Calculations on an unsupported (011) nanosheet comprising 8 cationic layers of m-HfO2 (P21/c) (with 3 adsorbed HCl per face in a 37 Å² surface unit cell) with r2SCAN on r2SCAN+rVV10 geometries (remark: not checked against measurements; some molecules are loosely bound and turn easily; sensitive to the arrangement of H) yield a magnitude of the vacuum-level step across the film of 0.00 eV. Calculations on a free-standing (010) film of 6 cation layers cut from monoclinic (P21/c) ZrO2 (with 1 HF taken up on each face per 27 Å² cell) with PBEsol on r2SCAN+rVV10 geometries (remark: not checked against measurements; sensitive to the arrangement of H) yield a magnitude of the vacuum-level step across the film of 0.00 eV. Calculations on a substrate-free Hf0.5Zr0.5O2 film 3 cation layers thick, cut parallel to the (101) plane of the tetragonal P42/nmc crystal (3.6 x 3.6 x 5.2 Å reference cell for hkl, interleaved Hf and Zr planes, top and bottom surfaces each with 4 H2O adsorbed per 45 Å² cell) with r2SCAN+rVV10 (remark: not checked against measurements; it may have no barrier to the lower form; sensitive to the arrangement of H; only metastable) yield a magnitude of the vacuum-level step across the film of 0.03 eV and an ionisation potential shift relative to the clean slab (measured from the bulk valence band maximum, averaged over the two faces) of -1.81 eV. With LDA on r2SCAN+rVV10 geometries, we obtain for a free-standing (001) film of 6 cation layers cut from brookite (Pbca) TiO2 (indexed on a 9.2 × 5.4 × 5.1 Å cell, with 5 H2O taken up on each face per 50 Å² cell) (remark: not checked against measurements; some molecules are loosely bound and turn easily; sensitive to the arrangement of H) a magnitude of the vacuum-level step across the film of 0.79 eV.